Calculated properties

crystal, symmetry, system, method, remark, result, observed
monoclinic HfSSe, "C2/m, #12", "2D sheet, 3 monolayers", r²SCAN+rVV10, -, valence band maximum below the vacuum level 6.2 eV, -
Ca2CuO3, Immm, "(001) surface, 12.0 Å film", PBEsol, -, vacuum work function 2.7 eV, -
tetragonal LuNi2B2C, "I4/mmm, #139", "Ag substitutional on Ni (AgNi), 1/10 substitution", r²SCAN+rVV10, -, density of states N(E) averaged over approximately EF ± 0.4 eV 0.415 states/eV per atom, -
(010) monoclinic TiVCo2Si2 surface, "P21/m, #11", 3.6 Å thick film, WC, -, vacuum work function 4.5 eV, -
stranskiite (CuZn2As2O8), -, "(001)-oriented surface, 18.8 Å thick film", PET-OMat-S+D3(BJ) (machine-learned potential), -, surface formation energy 0.5 J/m^2, -
Cd2PI, P3m1, "(11-20) surface, 8.7 Å film", r2SCAN, -, electron affinity (EA) 3.8 eV, -
rhombohedral NaBiSSe, "R3m, #160", -, r²SCAN+D4, doubtful: it includes the strain energy of another functional's geometry, formation energy from the elements -0.9 eV/atom, -
Na3OCl, Pm-3m, "Se substituting for Cl, 1 in 8", PBE0, "doubtful: the k-mesh, or the interpolation on it, may be too coarse", theoretical widest DOS gap near the Fermi level EF 3.018 eV; theoretical E_LUMO − E_HOMO 1.171 eV, -
rhombohedral InBP2, "R3m, #160", "neutral P antisite on the In site (PIn), 28-site supercell, all Δμ = 0 relative to the elemental phases", PBE, doubtful: it includes the strain energy of another functional's geometry, defect formation energy -0.8 eV, -
(010) monoclinic Na2Au2PbGe surface, "Cm, #8", 4.6 Å thick film, PBE, -, average nearest-neighbor distance ⟨dNN⟩ 2.715 Å; extent of the slab's atomic coordinates along the surface normal 3.345 Å; minimum interatomic distance 2.493 Å, -
HfTiO4, C2/m, "(100) surface, 15.4 Å film", PBEsol, -, theoretical energy gap 2.2 eV, "HfTiO4 (orthorhombic, Pbcn): optical gap = 3.42 eV (film, annealed, indirect allowed transition, XPS Hf:Ti 0.38:0.62, optical absorption)"
cubic PtSiS, "P213, #198", "neutral missing Si atom (VSi), simulation box of 24 atoms", r²SCAN+rVV10, -, theoretical widest DOS gap near the Fermi level EF 0.716 eV; theoretical E_LUMO − E_HOMO 0.520 eV, -